DFT results

With hybrid DFT (HSE06), we obtain for KRhF6 (R-3) a calculated energy gap of 2.06 eV.